Simulation summary

compound & symmetry & system & functional & remark & result \\
\hline
TiSnSe4 & C2/m & -1.2% biaxial strain in the (100) plane & rVV10 & without LO-TO splitting & highest optical phonon frequency at Γ 248 1/cm \\
Cd4SnSiO8 & I-4 & - & MACE-MPA-0 (machine-learned potential) & - & B_0 69 GPa \\
monoclinic ZrV5 & P2/m & - & PBEsol+DMFT & - & maximum dynamically screened moment of a d shell in the paramagnetic state 0.844 μB; largest equal-time local magnetic moment of any d shell 2.074 μB; m*/m_band 1.480 \\
1T-VSe2 & P-3m1 & - & r2SCAN+rVV10 & - & magnetization M 0.36 μB/atom \\